First-principles data

| formula | space group | system | theory | remark | highest zone-center phonon [cm-1] |
|---|---|---|---|---|---|
| Ti2YN3 | I4/mmm, no. 139 | under 4.5 GPa | r2SCAN | without LO-TO splitting | 622 |